First-principles data

1. Pt7Sb (Fm-3m): DFT-r2SCAN (remark: doubtful) dimensionless electron–phonon coupling λel-ph 0.697
2. cubic Al (Fm-3m), under 15 GPa pressure: DFT-PBEsol dimensionless electron–phonon coupling λel-ph 0.268, electron mean free path at 300 K 39.33 nm; vs measured: Al (Fm-3m) at ambient pressure: electron–phonon coupling constant = 0.38 (by McMillan's formula)
3. face-centered cubic Ti: DFT-r2SCAN dimensionless electron–phonon coupling λel-ph 1.123, electron mean free path at 300 K 1.703 nm; vs measured: Ti (hcp, P63/mmc): electron–phonon coupling constant = 0.38
4. B2 MgAu (Pm-3m): DFT-PBEsol dimensionless electron–phonon coupling λel-ph 0.369, electron mean free path at 300 K 16.54 nm
5. γ-MoC (P-6m2), -0.75% [11-20] uniaxial strain: DFT-PBEsol dimensionless electron–phonon coupling λel-ph 0.173, electron mean free path at 300 K 23.55 nm; vs measured: unstrained MoC (phase not stated): electron–phonon coupling constant = 0.67
6. L12 Al3Lu: DFT-r2SCAN dimensionless electron–phonon coupling λel-ph 0.246, electron mean free path at 300 K 20.21 nm
7. bcc Rb: DFT-r2SCAN dimensionless electron–phonon coupling λel-ph 0.096, electron mean free path at 300 K 54.62 nm
8. α-Ca, +2% (111) biaxial strain: DFT-r2SCAN (remark: doubtful) dimensionless electron–phonon coupling λel-ph 0.126
9. CrB-type NiB, under 12 GPa pressure: DFT-r2SCAN dimensionless electron–phonon coupling λel-ph 0.217, electron mean free path at 300 K 13.67 nm
10. TaW7 (Im-3m): DFT-r2SCAN (remark: doubtful) dimensionless electron–phonon coupling λel-ph 0.200
11. hcp Y (P63/mmc), -1.5% biaxial strain in the (11-20) plane: DFT-PBEsol dimensionless electron–phonon coupling λel-ph 0.696, electron mean free path at 300 K 2.195 nm; vs measured: unstrained Y (α, P63/mmc): electron–phonon coupling constant = 0.3
12. body-centered cubic V, +0.75% (110) biaxial strain: DFT-PBEsol (remark: doubtful) dimensionless electron–phonon coupling λel-ph 1.577; vs measured: unstrained V (Im-3m): electron–phonon coupling constant = 0.59 (empirical value)
13. cubic Pd (Fm-3m): DFT-r2SCAN dimensionless electron–phonon coupling λel-ph 0.390, electron mean free path at 300 K 7.881 nm
14. rocksalt ZrN (Fm-3m), under 5 GPa pressure: DFT-r2SCAN dimensionless electron–phonon coupling λel-ph 0.813, electron mean free path at 300 K 5.125 nm; vs measured: ZrN (Fm-3m) at ambient pressure: electron–phonon coupling constant = 0.67
15. body-centered cubic K: DFT-PBEsol dimensionless electron–phonon coupling λel-ph 0.125, electron mean free path at 300 K 37.58 nm; vs measured: electron–phonon coupling constant = 0.13 (empirical, from tunnelling, Tc and specific heat)
16. 211 MAX phase AlNb2C, -3% (10-10) biaxial strain: DFT-PBEsol dimensionless electron–phonon coupling λel-ph 0.346, electron mean free path at 300 K 9.895 nm
17. B2 ScAg (Pm-3m), at 10 GPa: DFT-PBEsol dimensionless electron–phonon coupling λel-ph 0.385, electron mean free path at 300 K 4.918 nm
18. B2 AlRh (Pm-3m): DFT-PBEsol dimensionless electron–phonon coupling λel-ph 0.117, electron mean free path at 300 K 55.91 nm
19. MgCu2-type Mo2Hf: DFT-PBEsol dimensionless electron–phonon coupling λel-ph 0.282, electron mean free path at 300 K 10.25 nm
20. HfSi2 (Fddd): DFT-PBEsol dimensionless electron–phonon coupling λel-ph 0.338, electron mean free path at 300 K 12.07 nm
21. rock-salt TiC (Fm-3m), at 9 GPa: DFT-PBEsol dimensionless electron–phonon coupling λel-ph 0.186, electron mean free path at 300 K 25.46 nm
22. CaF2-type Al2Pt, +4.5% biaxial strain in (110), no Poisson relaxation: DFT-r2SCAN dimensionless electron–phonon coupling λel-ph 0.489, electron mean free path at 300 K 11.17 nm
23. B2 AuLu (Pm-3m): DFT-r2SCAN dimensionless electron–phonon coupling λel-ph 0.491, electron mean free path at 300 K 6.265 nm
24. cubic Ti4CN3 (Pm-3m): DFT-PBEsol dimensionless electron–phonon coupling λel-ph 0.528, electron mean free path at 300 K 5.402 nm
25. B2 OsTi: DFT-PBEsol dimensionless electron–phonon coupling λel-ph 0.096, electron mean free path at 300 K 54.92 nm
26. orthorhombic SrSi (Cmcm): DFT-PBEsol dimensionless electron–phonon coupling λel-ph 0.220, electron mean free path at 300 K 9.202 nm
27. beta-brass (CuZn) (Pm-3m): DFT-r2SCAN dimensionless electron–phonon coupling λel-ph 0.300, electron mean free path at 300 K 18.46 nm
28. gamma-TiCu (P4/nmm), -1.2% biaxial strain in the (110) plane: DFT-PBEsol dimensionless electron–phonon coupling λel-ph 0.282, electron mean free path at 300 K 6.911 nm
29. face-centered cubic Hf: DFT-PBEsol dimensionless electron–phonon coupling λel-ph 1.095, electron mean free path at 300 K 2.366 nm; vs measured: Hf (P63/mmc): electron–phonon coupling constant = 0.34 (by McMillan's formula)
30. cubic LaH2, under 10 GPa pressure: DFT-PBEsol dimensionless electron–phonon coupling λel-ph 0.217, electron mean free path at 300 K 10.65 nm
31. fcc Ir (Fm-3m), [001]–[110] shear strain: +2.25%: DFT-PBEsol dimensionless electron–phonon coupling λel-ph 0.404, electron mean free path at 300 K 8.976 nm; vs measured: unstrained Ir (fcc, Fm-3m): electron–phonon coupling constant = 0.35
32. cubic CdSr (Pm-3m): DFT-r2SCAN dimensionless electron–phonon coupling λel-ph 0.378, electron mean free path at 300 K 7.630 nm